Na2SrCeS4 (P2/m)
functional: r2SCAN shifted to the HSE06 gap
calculated onset above band gap: 0.33 eV
onset of direct absorption at 10 per μm: 2.83 eV
direct absorption at 589 nm: 0.00 per μm
efficiency of an ideal solar cell 0.5 μm thick by direct absorption: 12.5 %